First-principles data

Task: estimate the PBE result for Fe₂SeTe [P-6m2].
Answer: density of states within about 0.2 eV of the Fermi energy 1.086 states/eV per atom, Fermi velocity averaged over the Fermi surface 2.738 10⁵ m/s, DOS spin polarization near EF -44.50 % and largest local spin magnetic moment μ_spin 2.233 μB

Task: estimate the LDA result for GeSc2Se2Te2 [R3m] (remark: doubtful).
Answer: density of states within about 0.2 eV of the Fermi energy 0.188 states/eV per atom

Task: estimate the revTPSS result for TaNi3GeSi3 [Pm] (+0.75% biaxial strain in the (001) plane).
Answer: density of states within about 0.2 eV of the Fermi energy 0.413 states/eV per atom, strain energy 0.616 meV/atom and avg. in-plane stress (+ = tension) 1.677 GPa

Q: What does r2SCAN give for AgCu [P3m1]?
A: The density of states within about 0.2 eV of the Fermi energy is 0.270 states/eV per atom and the Fermi velocity averaged over the Fermi surface is 11.92 10⁵ m/s.